Calculated properties

Crystal, Space group, Method, Theoretical band gap [eV]
WRuN, "Imma, No. 74", HSE06 hybrid DFT, 0.00
SnGeSi2O8, "P2/m, No. 10", RS-DDH, 5.28
Li2MgThTe4, P2/m, HSE06 hybrid DFT, 1.54
tin tetrafluoride, "I41md, No. 109", TASK, 5.18